{"formula": "Er₃CeCs₃Se₈", "sg": "R3̄m, #166", "xc": "HSE06", "remark": "4f levels left out", "calculated minimum direct energy gap [eV]": 1.97}
{"formula": "CsN3S2O4", "sg": "P21/c", "xc": "HSE06", "calculated minimum direct energy gap [eV]": 4.03, "calculated band gap with SOC [eV]": 3.97}
{"formula": "Pu₂PbO₆", "sg": "C2/m, #12", "xc": "HSE06", "calculated minimum direct energy gap [eV]": 3.04}
{"formula": "RbCu₂(SO₄)₂(OH)·H₂O", "sg": "Cm, #8", "xc": "r²SCAN", "calculated minimum direct energy gap [eV]": 1.59}
{"formula": "C₁₀H₁₀F₆N₂PPd", "sg": "P1̄, #2", "xc": "r²SCAN+rVV10", "calculated minimum direct energy gap [eV]": 1.72}
{"formula": "LiCrBr4", "sg": "P2/m", "xc": "HSE06", "calculated minimum direct energy gap [eV]": 2.83}
{"formula": "Pb₂CaCl₆", "sg": "P4₂/mnm, #136", "xc": "HSE06", "calculated minimum direct energy gap [eV]": 4.64, "calculated band gap with SOC [eV]": 3.78, "calculated smallest direct gap including spin–orbit coupling (SOC) [eV]": 3.94}
{"formula": "Na₂S₂O₆·2H₂O", "sg": "Pnma, #62", "xc": "r²SCAN", "calculated minimum direct energy gap [eV]": 6.29}
{"formula": "UNa₃S₄", "sg": "Cmmm, #65", "xc": "HSE06", "calculated minimum direct energy gap [eV]": 2.40}
{"formula": "K₂Np₃O₁₄Se₂", "sg": "P1̄, #2", "xc": "r²SCAN", "calculated minimum direct energy gap [eV]": 1.09, "calculated band gap with SOC [eV]": 0.74}
{"formula": "TaPbKSe₄", "sg": "P2₁/m, #11", "xc": "r²SCAN+rVV10", "calculated minimum direct energy gap [eV]": 2.30, "calculated band gap with SOC [eV]": 2.12}
{"formula": "Cm(NO₃)(SO₄)·3H₂O", "sg": "P2₁/m, #11", "xc": "HSE06", "calculated minimum direct energy gap [eV]": 5.13, "calculated band gap with SOC [eV]": 4.37}
{"formula": "C12H12N4S2", "sg": "P21/c", "xc": "HSE06", "calculated minimum direct energy gap [eV]": 3.89, "calculated band gap with SOC [eV]": 3.80}
{"formula": "MoMgCa₂O₆", "sg": "P2₁/c, #14", "xc": "HSE06", "calculated minimum direct energy gap [eV]": 4.02, "calculated band gap with SOC [eV]": 3.93}
{"formula": "Tl2UGeS4", "sg": "P2/m", "xc": "r²SCAN+rVV10", "calculated minimum direct energy gap [eV]": 0.60}
{"formula": "spinel MgGd₂Se₄", "xc": "r²SCAN+rVV10", "calculated minimum direct energy gap [eV]": 1.71}